When In2Sn2BiSb (space group P-4m2, No. 115) is calculated with PBEsol, the energy of mixing from InSnBi and InSnSb in the F-43m structure is -1.066 meV/atom.
We ran r2SCAN on In4Sn4Bi3Sb (space group P-43m, No. 215) and found that its energy of mixing from InSnBi and InSnSb in the F-43m structure is -0.874 meV/atom.